We ran HSE06 on extra N atom at an interstitial site near the SiO2/Si3N4 interface (amorphous Si3N4 layer, 5.9 Å away from interface 1, bonded to 3 silicon atom(s) when the charge is +1 and 3 when it is -1) (remark: one site in one model; the glass itself may hold the carrier; the defect moves or rebonds away from this site; this method missed its lab check; includes rebonding) and found that its configuration coordinate displacement ΔQ for the +1/0 transition is 6.0 amu^½ Å.

When α-In2Se3-type AlGaS2Se monolayer, atomic planes S/Al/Se/Ga/S from bottom to top (relaxed from a polar start, tetrahedral metal below and octahedral metal above) is calculated with HSE06 on r2SCAN+rVV10 geometries (remark: not checked against measurements; another form is lower than the polar one), the vertical 2D polarization (up is positive) is -15.49 pC/m and the electrostatic potential jump across the slab, top minus bottom vacuum is -1.750 V.

When the gas-phase reaction Ru(cyclo[CHCHCHCHN])(EtCp) + SiF(OSiH3)3 → Ru(cyclo[CHCHCHCHN])F + Si(OSiH3)3(cyclo[C(CH2CH3)CHCHCHCH]) (second reactant: a molecular model of a fluoride; surface modeled: silica) is calculated with transition-state theory with Eckart tunneling on PBE0-D3(BJ)//ωB97X-D3(BJ) (remark: not checked against measurements; in ωB97M-V at 300 °C it's limited by the products' separation, so only an upper bound), the log₁₀ of the second-order rate constant (cm³ molecule⁻¹ s⁻¹) in the infinite-pressure limit at 100 °C is -63.3, the log₁₀ of the second-order rate constant (cm³ molecule⁻¹ s⁻¹) in the infinite-pressure limit at 200 °C is -51.7, the log₁₀ of the second-order rate constant (cm³ molecule⁻¹ s⁻¹) in the infinite-pressure limit at 300 °C is -44.3 and the log₁₀ of the second-order rate constant (cm³ molecule⁻¹ s⁻¹) in the infinite-pressure limit at 400 °C is -39.5.

We ran r2SCAN with semicore states on an In atom (bonded to 6 O at 2.04 to 2.39 Å) in amorphous indium zinc oxide with an atomic In:Zn ratio of 2:1 (melt-quench model no. 3, without defects) (remark: such values missed their lab check, which had only other elements; a learned potential made the glass) and found that its C_Q (e²qQ/h) of ¹¹⁵In is -232 MHz.

We ran r²SCAN on an O atom (bonded to 2 In and 1 Zn; to 3 In and 1 Zn without the defect; 2.78 Å from the defect) at an O vacancy with one H 3.4 Å away (charge -1; as H on metal; the missing O was bonded to 3 In and 1 Zn; the metals nearest to the vacant site are Ga at 1.6 Å, In at 1.7 Å, In at 2.4 Å, Zn at 3.0 Å and In at 3.6 Å) in amorphous In-Ga-Zn-O (In:Ga:Zn = 2:1:1) (remark: not checked against measurements; a learned potential made the glass; metals trap two of the electrons, and in HSE06 such forms are almost never as stable as charge +1; without the cell's charged background, about 0.2 eV higher per unit of positive charge; with the core hole its sign may differ) and found that its O 1s binding energy shift without final-state effects, relative to the O average in the defect-free film is -0.13 eV and its initial-state O 1s core-level binding energy shift relative to the same atom in the defect-free structure is -0.07 eV.

We ran r²SCAN on the Σ7 (0001) twist grain boundary in hcp Ti (remark: r2SCAN puts another bulk phase lower) and found that its largest interstitial site radius, taken to the nearest atomic centre rather than the atom's surface is 2.08 angstrom.

When the reaction W((CH3)3CN)2(N(CH3)2)2(g) + CH3OH(g) → W(s) + HN(CH3)2(g) + CH3NCH2(g) + 2 CH3CN(g) + CO(g) + 4 CH4(g) is calculated with r2SCAN+rVV10//rev-vdW-DF2 (remark: this method missed its lab check, putting depositions too far uphill), the ΔE_el for the reaction is 3.46 eV, the ΔG at 200 °C with each gas at 1 bar is -2.17 eV, the ΔG at 300 °C with each gas at 1 bar is -3.22 eV and the ΔG at 400 °C with each gas at 1 bar is -4.25 eV.

We ran DD-PBE0 on HSE06 geometries on a N–N defect pair (N_O–N_O) in zirconium silicate [I41/amd] (charge +1, spin 1/2, about C1 symmetry, nucleus: Zr with 7 O at 2.10 to 2.29 Å and 1 N at 2.43 Å, 3.3 Å from the atom with the most spin) (remark: a lower, rearranged state exists; the isotropic part lacks core polarization) and found that its anisotropic component (A∥ − A_iso)/2 of the ⁹¹Zr hyperfine tensor is -5.61 MHz.

We ran r2SCAN on HSE06 geometries on a K–Mg defect pair (K_i–Mg_Si) in α-quartz silica (charge 0, spin 1/2, about C1 symmetry, nucleus: Si with 4 O at 1.60 to 1.63 Å, 1.63 Å from the atom with the most spin) (remark: HSE06, which gave the structure, may spread the hole too far; the isotropic part lacks core polarization) and found that its A_iso(²⁹Si) is 25.6 MHz and its ²⁹Si dipolar hyperfine coupling T (A∥ = a_iso + 2T) is -0.82 MHz.

When a Sr substitutional on La (Sr_La) in rhombohedral perovskite LAO (N↑ − N↓ equivalent to 2 μB at q = +1 and 1 μB at q = 0) is calculated with DD-r2SCAN (remark: from an extrapolated curve; such values missed their lab check), the relaxation energy in charge state +1, from the equilibrium geometry of charge state 0 is 0.88 eV and the Huang–Rhys S of the final charge state +1 after a vertical transition at the geometry of charge state 0 is 24.

When gaseous Cu(OH)(iPr-amd)⁺ (triplet, cation of: (N,N'-diisopropylacetamidinato)(hydroxo)copper) is calculated with ωB97X-D3(BJ), the interatomic distance d(Cu-O) is 1.745 angstrom, the shortest center-to-ligand Cu-N distance is 1.996 angstrom, the max. central atom-ligand distance d(Cu-N) is 2.001 angstrom, the θ_N-Cu-N is 65 degrees, the θ_min(N–Cu–O) is 145 degrees and the maximum N-Cu-O angle is 150 degrees.

When Ga solute atom at the Σ9 (221) symmetric tilt grain boundary about the [1-10] axis in body-centred cubic Mo (areal solute density 1/0.89 nm⁻²) is calculated with GGA-PBEsol (remark: only its sign in r2SCAN was checked against measurements), the Rice-Wang strengthening energy per solute atom (positive = strengthening, negative = embrittling), solute in its most stable site on either fracture surface is -0.84 eV.

We ran ωB97M-V//r2SCAN+rVV10 on the reaction La(CH3COO)* + CH3COOH(g) → La(CH3COO)2* + H* (on O) at a top La atom (originally bonded to 6 O) on clean (0001)-oriented surface of La2O3 in the hexagonal phase (1.20 nm² slab cell) (remark: not checked against measurements) and found that its reaction energy ΔE for taking up the ligand is -2.30 eV.

When an Y substitutional on Al (Y_Al) in titanium trialuminide [I4/mmm] (lowest-energy inequivalent site, rich limits bounded by the elemental phases or spontaneous vacancy formation, competing compounds not considered) is calculated with PBEsol on r2SCAN geometries (remark: not checked against measurements), the dissolution energy of Y from bulk Y (Ti-rich) is 0.75 eV and the dissolution energy of Y from bulk Y (Al-rich) is 1.29 eV.

We ran r²SCAN on an Ag substitutional on Ti (Ag_Ti) in tetragonal STO (N↑ − N↓ equivalent to 1 μB at q = 0 and 2 μB at q = -1) (remark: one charge is never the lowest (negative U); depends on the cell's size; may include a distortion of the host itself; this method missed its lab check) and found that its (0/-) thermodynamic transition level above the valence band edge is 0.59 eV and its (0/-) thermodynamic transition level below the conduction band edge is 1.71 eV.

When a Ca substitutional on Mg (Ca_Mg) in ordered Mg0.125Zn0.875Se [F-43m] (atomically ordered alloy, each species in equilibrium with its pure elemental phase) is calculated with r2SCAN with HSE06 band edges (remark: not checked against measurements), the formation energy with the Fermi level at midgap is -0.37 eV and the most stable charge state with the Fermi level at midgap is 0.00 e.